AgInTeSe (Pmm2) was studied in AM05, where its energy of mixing from AgInTe2 and AgInSe2 in the P-4m2 structure equals 12.43 meV/atom.